DFT results

At the DFT-r2SCAN level, BaSrZn2F8 (I-4) shows an average on-site force constant of Ba of 133 N/m, an average on-site force constant of Sr of 126 N/m, an average on-site force constant of Zn of 202 N/m and an average on-site force constant of F of 94 N/m.

According to DFT-r2SCAN, LaAuOS (Cmme) has an average on-site force constant of La of 166 N/m, an average on-site force constant of Au of 118 N/m, an average on-site force constant of O of 129 N/m and an average on-site force constant of S of 116 N/m.

At the r2SCAN+rVV10 level, RbTbCdTe3 (Cmcm) shows an average on-site force constant of Rb of 23 N/m, an average on-site force constant of Tb of 86 N/m, an average on-site force constant of Cd of 84 N/m and an average on-site force constant of Te of 82 N/m.

At the DFT-r2SCAN level, barium zinc oxide (BaZnO2) (Pnma) shows an average on-site force constant of Ba of 107 N/m, an average on-site force constant of Zn of 169 N/m and an average on-site force constant of O of 128 N/m.

At the DFT-r2SCAN level, Rb3VO(CO3)(O2)2 (Cm) shows an average on-site force constant of Rb of 40 N/m, an average on-site force constant of V of 708 N/m, an average on-site force constant of C of 891 N/m and an average on-site force constant of O of 298 N/m.

According to r2SCAN+rVV10, RbAuBr4 (P21/c) has an average on-site force constant of Rb of 23 N/m, an average on-site force constant of Au of 246 N/m and an average on-site force constant of Br of 78 N/m.

At the DFT-r2SCAN level, Sr2AuN (R-3m) shows an average on-site force constant of Sr of 95 N/m, an average on-site force constant of Au of 29 N/m and an average on-site force constant of N of 84 N/m.

At the r2SCAN+rVV10 level, bulk Janus 3R-molybdenum sulfoselenide shows an average on-site force constant of Mo of 382 N/m, an average on-site force constant of Se of 196 N/m and an average on-site force constant of S of 200 N/m.

At the r2SCAN+U level, CaVF4 (C2/c) shows an average on-site force constant of Ca of 145 N/m, an average on-site force constant of V of 220 N/m and an average on-site force constant of F of 106 N/m.

According to DFT-r2SCAN, Sc4N2Se3 (C2/m) has an average on-site force constant of Sc of 180 N/m, an average on-site force constant of N of 215 N/m and an average on-site force constant of Se of 112 N/m.

According to DFT-r2SCAN, SrMoN3 (P1) has an average on-site force constant of Sr of 104 N/m, an average on-site force constant of Mo of 622 N/m and an average on-site force constant of N of 260 N/m.

According to DFT-r2SCAN, Li4RhSbO6 (C2) has an average on-site force constant of Li of 47 N/m, an average on-site force constant of Rh of 550 N/m, an average on-site force constant of Sb of 592 N/m and an average on-site force constant of O of 209 N/m.

According to DFT-r2SCAN, Ba2HfSnO6 (Fm-3m) has an average on-site force constant of Ba of 106 N/m, an average on-site force constant of Hf of 372 N/m, an average on-site force constant of Sn of 416 N/m and an average on-site force constant of O of 174 N/m.

At the r2SCAN+rVV10 level, Cs2NiP2S6 (P21/c) shows an average on-site force constant of Cs of 26 N/m, an average on-site force constant of Ni of 88 N/m, an average on-site force constant of P of 396 N/m and an average on-site force constant of S of 147 N/m.

According to DFT-r2SCAN, Sr3Y2Ge3O12 (Ia-3d) has an average on-site force constant of Sr of 126 N/m, an average on-site force constant of Y of 255 N/m, an average on-site force constant of Ge of 547 N/m and an average on-site force constant of O of 215 N/m.

At the DFT-r2SCAN level, ThIr3B2 (P6/mmm) shows an average on-site force constant of Th of 122 N/m, an average on-site force constant of Ir of 210 N/m and an average on-site force constant of B of 129 N/m.

At the DFT-r2SCAN level, wurtz-stannite AgCd2GaS4 shows an average on-site force constant of Ag of 42 N/m, an average on-site force constant of Cd of 94 N/m, an average on-site force constant of Ga of 180 N/m and an average on-site force constant of S of 136 N/m.

According to DFT-r2SCAN, CaAs2 (P21/m) has an average on-site force constant of Ca of 70 N/m and an average on-site force constant of As of 109 N/m.

At the r2SCAN+U level, CdCo2F6 (P-31m) shows an average on-site force constant of Cd of 156 N/m, an average on-site force constant of Co of 215 N/m and an average on-site force constant of F of 106 N/m.

At the DFT-r2SCAN level, AgCuVO4 (Pnma) shows an average on-site force constant of Ag of 68 N/m, an average on-site force constant of Cu of 174 N/m, an average on-site force constant of V of 690 N/m and an average on-site force constant of O of 218 N/m.

According to r2SCAN+rVV10, molybdomenite (lead(II) selenite) has an average on-site force constant of Pb of 75 N/m, an average on-site force constant of Se of 552 N/m and an average on-site force constant of O of 197 N/m.

At the DFT-r2SCAN level, MgRuIrO6 (P-31c) shows an average on-site force constant of Mg of 201 N/m, an average on-site force constant of Ru of 384 N/m, an average on-site force constant of Ir of 581 N/m and an average on-site force constant of O of 212 N/m.

According to r2SCAN+rVV10, Ag2GeTe3 (Cmc21) has an average on-site force constant of Ag of 53 N/m, an average on-site force constant of Ge of 148 N/m and an average on-site force constant of Te of 109 N/m.

According to r2SCAN+rVV10, Tl2BeBr4 (P21/m) has an average on-site force constant of Tl of 22 N/m, an average on-site force constant of Be of 115 N/m and an average on-site force constant of Br of 61 N/m.